Crystal; Symmetry; System; Theory; Result; experiment
ilmenite-type TiZnO₃(0001); No. 148; 9.2-Å-thick slab; HSE06; electron affinity 2.7 eV; -
B1 CaSe; -; -; PBE; "lattice constant a 5.963 Å; density 3.729 g/cm³; mean distance to the nearest neighbour 2.982 Å; shortest distance between two atoms 2.982 Å"; a = 5.924 Å (rock salt), density 3.82 g/cm³